compound; symmetry; system; theory; remark; result
AlSb; -; (100)-oriented film, about 14 Å thick; r2SCAN+rVV10; -; vacuum work function 4.17 eV
InGaAlBP4; Cm; -; r2SCAN; doubtful: it includes the strain energy of another functional's geometry; formation energy -0.31 eV per atom
CoFe(010) surface; P21/m; 4.0 Å film; PBE; -; vacuum work function 4.75 eV
InAlN2(100) surface; Pmn21; 4.9 Å film; HSE06@PBE; -; ionisation energy 6.01 eV
3R-MoSe2; R3m; sheet, 4 layers; TPSS; doubtful; ionisation energy 5.02 eV
MgZn3O4; P3m1; neutral vacant Zn site (site 1 of 3), 32-atom cell; r2SCAN; doubtful: the moment doesn't fit the electron count, so bands are partly filled on this k-mesh; "net μ_spin per cell 1.75 Bohr magnetons; largest atomic spin magnetic moment 0.413 Bohr magnetons"
SnGeO4(001) surface; P-421m; 6.1 Å film; PBE0@PBE; -; calculated min. direct gap 3.841 eV
Ag2CuSn(010) surface; P21/m; 9.1 Å film; LDA; -; average DOS within approximately ±0.2 eV of the Fermi level 0.255 states/eV per atom
TiMoC; P3m1; -; WC; -; average DOS within approximately ±0.4 eV of the Fermi level 0.606 states/eV per atom
In4TeSe2S; Pm; freestanding sheet, 1 layer; PBEsol+D3(BJ); doubtful; EA 4.28 eV
HfTi2SnO8; Imm2; -; PBEsol; -; cell volume per atom 11.4 Å³/atom
NaLi3H4; Pm-3m; -; r2SCAN+D4; -; "Voigt–Reuss–Hill shear modulus 34.49 GPa; Young's modulus (Voigt–Reuss–Hill average) 76.10 GPa; energy relative to the composition-weighted average of LiH and NaH in their Fm-3m forms 56.24 meV atom⁻¹"
HfNi4AsP; Cmmm; -; LDA; doubtful: it includes the strain energy of another functional's geometry; formation energy -0.71 eV per atom
Al2TaNbO8; Cm; -; LDA; -; conduction-band effective mass 1.34 mₑ
TiTaSi4; F222; neutral vacant Ti site, 36-atom cell, from the pure elements; PBE; -; defect formation energy 3.76 eV
ZrSi; -; (010)-oriented film, about 8 Å thick; WC; -; vacuum work function 3.58 eV